Crystal; Space group; System; Method; Remark; Result
ordered ZrSe₀.₅S₀.₅; Imma; -; r²SCAN; -; ΔEf -1.52 eV per atom
ordered Cd₀.₆Hg₀.₄S₀.₈Te₀.₂; Imm2; -; LDA; -; bulk modulus B 60 GPa
BaZnO2; P3121; -2% uniaxial strain along [1-100]; rigid-ion Morse (force field); -; frequency of the lowest Γ-point optical mode (negative values denote imaginary frequencies) 87.66 cm^-1
PbSnNaKBr₆; R3; -; LAK; -; hole effective mass (harmonic mean over directions) 0.541 mₑ
HfCa₆Se₂S₆; Fm3̄m; -; LDA; -; volume 23.4 Å3/atom
Zn₅Mg₂STe₆; R3m; -; r²SCAN; -; "lattice parameter a 4.316 angstrom; cell length c 74.37 angstrom; ρ 4.870 g/cm³; average nearest-neighbor distance 2.612 angstrom"
SnHgSe₂; P4/mmm; -; HSE06; -; ΘD (elastic) 197.5 K
SnSi7; R3; +3% biaxial strain in the (0001) plane; MACE-MPA-0 (machine-learned potential); -; volume 20.8 Å3/atom
AlCo₃Hf₂; R3̄m; -; PET-OMat-S (machine-learned potential); -; volume 14.1 Å3/atom
ordered Ga₀.₇₅Al₀.₂₅P₀.₂₅As₀.₇₅; Pmm2; -; PET-OMAD-S (machine-learned potential); -; "direction-averaged lattice contribution to the thermal conductivity at 300 K 21.63 W/m·K; isotropic average of the lattice thermal conductivity tensor at 300 K in the absence of isotopic disorder 21.90 W/m·K"
ZrAgPdAu; Pmmm; -; PBEsol; -; bulk modulus B 149 GPa
CuAgSr₂As₂; P6̄m2; -; HSE06; -; volume 23.9 Å3/atom
Ca₃NP; P6₃/mmc; -; r2SCAN50; -; theoretical Eg^dir 3.623 eV
AlSc₂N₃; Immm; -0.5% [001] uniaxial strain; PET-MAD-S 1.6+D3(BJ) (machine-learned potential); -; "E_strained − E_unstrained 0.352 meV per atom; longitudinal stress in uniaxial tension (+) or compression (−) -2.269 GPa"
NbSrO₃; I4/mcm; -; r²SCAN; -; D(E) averaged from about 0.2 eV below to about 0.2 eV above EF 0.266 states/eV per atom
Al₂CO; P4̄m2; -; LDA; doubtful: it includes the strain energy of another functional's geometry; ΔEf -1.42 eV per atom